Calculated properties

Q: What does r2SCAN+SOC give for AgIn4SbSe8 (space group R3m)?
A: The DOS near EF (about ±0.4 eV) is 0.135 states/eV per atom.

Q: What does HSE06 hybrid DFT give for Zr3Rh2PdAl3 (space group P-62m)?
A: The calculated electronic band gap is 0.00 eV.

Q: What does r2SCAN+D3(BJ)-ATM give for pseudowollastonite-type SrSiO3 (remark: doubtful: it includes the strain energy of another functional's geometry)?
A: The E_f is -3.31 eV/atom.
Experimentally, it has a formation enthalpy of -1633.9 kJ/mol (298 K).

Task: estimate the DFT-LDA result for Cu-site Zn in CuH6N2Br (space group C2/c) (1 out of 4) (remark: doubtful: it includes the strain energy of another functional's geometry).
Answer: substitution energy 1.35 eV

Task: estimate the DFT (PBEsol) result for Sc6Zn2CS (space group C2/m).
Answer: incompressibility 83 GPa

Task: estimate the DFT-LDA result for Rh-site Pd in NbRhPtCu (space group I-4m2) (1 out of 8).
Answer: DOS near EF (about ±0.4 eV) 0.439 states/eV per atom

Task: estimate the TASK result for the Ta3Mo4(001) surface (space group I4/mmm) (film thickness 11.2 Å).
Answer: work function φ 3.07 eV

Task: estimate the MACE-MPA-0 (machine-learned potential) result for SrCaPt2SiGe5 (space group Amm2).
Answer: Hill-averaged shear modulus GH 27.27 GPa, Young's modulus (Voigt–Reuss–Hill average) 73.05 GPa, highest Γ-point phonon frequency of the simulation cell 298.5 cm⁻¹, enthalpy of mixing ΔH_mix from the Amm2 end members Sr2Pt2SiGe5 and Ca2Pt2SiGe5 -0.088 meV atom⁻¹, polycrystalline Poisson's ratio ν (Hill average) 0.339 and speed of sound (longitudinal, polycrystalline) 3.889 km/s

Q: What does HSE06 hybrid DFT give for Sn substituting for Sc (site 3 of 3) in B-type Sc2O3 (space group C2/m) (1 in 12)?
A: The calculated largest eigenvalue gap in the neighborhood of the Fermi level is 4.588 eV and the calculated gap between the highest occupied and lowest unoccupied levels is 0.000 eV.
In experiments on undoped Sc2O3 (Ia-3), the band gap is 6.0 eV (approximate).

Task: estimate the r2SCAN meta-GGA result for Si-site Bi in Ir3Si (space group I4/mcm) (Bi doping level: 12.5%) (remark: doubtful: the average over energy may be far from the value at the Fermi level itself, and can even change the other way).
Answer: DOS near EF (about ±0.4 eV) 0.527 states/eV per atom

Task: estimate the DFT (PBEsol) result for the CsClF6(11-20) surface (space group R-3m) (film thickness 5.7 Å).
Answer: EA 4.41 eV

Q: What does DFT-LDA give for Sr-site Ca (site 1 of 2) in Sr8Sb5Te (space group I-4) (1 out of 16)?
A: The DOS near EF (about ±0.4 eV) is 0.555 states/eV per atom.